DFT results

When interstitial H in ZrN (Fm-3m) (under 1 bar of H2, if no compound forms) is calculated with RPBE on rescaled r2SCAN geometries (remark: not checked against measurements), the log10 of the solubility in H atoms per host atom (100 °C) is -25.1, the log10 of the solubility in H atoms per host atom (400 °C) is -15.6 and the log10 of the solubility in H atoms per host atom (800 °C) is -11.2. When octafluorocyclobutane adsorbed on hydroxylated monoclinic HfO2(-111), with 2.3 terminal OH, 2.3 bridging OH and 2.3 H2O per nm² (coverage 0.76 per nm², intact) is calculated with HSE06-D3//r2SCAN+rVV10 (remark: not checked against measurements), the adsorption energy (negative if bound) is -0.39 eV. When an isolated Cu atom on Cl–Si(111) with one Cl bonded to every outermost Si atom is calculated with r2SCAN+rVV10, the distance to the nearest Cl atom (at its lowest site) is 2.31 Å, the height above the clean surface's outermost atom (at its lowest site) is -0.47 Å and the magnitude of its Hirshfeld spin moment (at its lowest site) is 0.03 μB. We ran r2SCAN with half a core hole on an O atom (neighbours Zn at 1.94 Å (which has 4 O), In at 2.05 Å (6 O), Zn at 2.07 Å (6 O), Zn at 2.14 Å (5 O)) in amorphous 1:3:2 indium-gallium-zinc oxide (defect-free quenched configuration #2, spectral broadening 1 eV, measured ZnO peak used as the energy calibration standard) (remark: not checked against measurements; a learned potential made the glass) and found that its peak cross-section of the O K-edge absorption (1st of 3 peaks) is 1.18 Mb, its peak cross-section of the O K-edge absorption (2nd of 3 peaks) is 0.93 Mb and its peak cross-section of the O K-edge absorption (3rd of 3 peaks) is 0.40 Mb. We ran PBE0-D3(BJ) on the gas-phase reaction SnH3F → SnH3 + F and found that its Sn-F distance to the leaving ligand in the reactant is 1.928 Å, its total Wiberg-Mayer bond order to the leaving ligand is 0.59, its relaxed force constant of the bond that breaks is 359 N/m, its Bader charge on the leaving ligand in the reactant is -0.74 e and its electronic dissociation energy to unrelaxed fragments is 488 kJ/mol. When the reaction ethanedithiol → C2H5S2* + H* (by S-H scission, on the surface's metal atoms; ethanedithiol = 1,2-ethanedithiol) on bare (100) face of TiN (1.16 nm² surface unit cell) is calculated with rev-vdW-DF2//r2SCAN+rVV10 (remark: not checked against measurements), the reaction energy (from the separated reactants to the adsorbed products) is -1.32 eV. When the gas-phase dissociative ionization e⁻ + Si(NMe2)2(OEt) → Si(NMe2)(OEt) + NMe2⁺ + 2 e⁻ is calculated with r2SCAN-D4//ωB97X-D3(BJ) (remark: not checked against measurements; a ground state's spin is unsure; the ion is taken intact, though it has a lower isomer), the thermochemical threshold energy at 0 K is 10.51 eV. When the gas-phase dissociative ionization e⁻ + SiMe3(O2CH) → SiMe2(O2CH)⁺ + CH3 + 2 e⁻ is calculated with PBE0-D3(BJ)//ωB97X-D3(BJ) (remark: not checked against measurements), the thermochemical threshold energy at 0 K is 9.57 eV.